{"formula": "Rh2TaMg", "sg": "Fm-3m, No. 225", "xc": "LAK", "formation enthalpy [eV atom⁻¹]": -0.62}
{"formula": "AlGa2SbSe3", "sg": "Cm, No. 8", "xc": "r2SCAN", "formation enthalpy [eV atom⁻¹]": -0.61}
{"formula": "Sc9In3N2", "sg": "P-3m1", "xc": "r2SCAN", "formation enthalpy [eV atom⁻¹]": -1.01}
{"formula": "Zn2CdO3", "sg": "P3m1, No. 156", "xc": "r2SCAN", "formation enthalpy [eV atom⁻¹]": -1.45}
{"formula": "InTa8", "sg": "I4/mmm, No. 139", "xc": "HSE06", "formation enthalpy [eV atom⁻¹]": -0.01}
{"formula": "Sc2AsSe", "sg": "Pmmn", "xc": "vdW-DF3-opt1", "remark": "doubtful: it includes the strain energy of another functional's geometry", "formation enthalpy [eV atom⁻¹]": -1.65}
{"formula": "SnAl", "sg": "P-6m2, No. 187", "xc": "HSE06", "remark": "doubtful: it includes the strain energy of another functional's geometry", "formation enthalpy [eV atom⁻¹]": 0.21}
{"formula": "CuPtW", "sg": "I4mm, No. 107", "xc": "HSE06", "remark": "doubtful: it includes the strain energy of another functional's geometry", "formation enthalpy [eV atom⁻¹]": 0.12}
{"formula": "Sr2Co3Ag4", "sg": "Fmmm", "xc": "LDA", "remark": "not the ground state; doubtful: it includes the strain energy of another functional's geometry", "formation enthalpy [eV atom⁻¹]": 0.16}
{"formula": "In3Ti2Hf3", "sg": "Immm, No. 71", "xc": "PET-MAD-S 1.6 (machine-learned potential)", "formation enthalpy [eV atom⁻¹]": -0.20}
{"formula": "Li3LuBi2", "sg": "P-3m1", "xc": "r²SCAN-L", "remark": "doubtful: it includes the strain energy of another functional's geometry", "formation enthalpy [eV atom⁻¹]": -0.67}
{"formula": "Cu2Au8Mn", "sg": "C2/m, No. 12", "xc": "PBEsol", "formation enthalpy [eV atom⁻¹]": -0.03}